We ran OFR2 on Ag substituting for Rh (next to 2 Rh and 6 Sn) in Rh3Sn4 [R-3m] (1 in 12) and found that its N(E) within ~0.4 eV of E$_F$ is 0.421 states/eV per atom.